{"formula": "monoclinic hafnium oxide", "sg": "#14", "case": "Si-W pair (Si_Hf–W_Hf), charge -1, spin 1/2, about C1 symmetry, nucleus: Hf with 7 O at 2.05 to 2.26 Å, 3.37 Å from the atom with the most spin", "xc": "PBEsol on HSE06 geometries", "remark": "may be spin-contaminated", "net spin on the atom (in its Voronoi cell) [electrons]": 0.009}